First-principles data

- C14H14O3 [P-1]: r2SCAN+rVV10 electron density of states mass 9.4 m_e, effective density of conduction states at 300 K 7.3e+20 per cm³, distance to the next conduction band 0.20 eV, hole mass 27 m_e, hole density of states mass 13 m_e, effective density of valence states at 300 K 1.1e+21 per cm³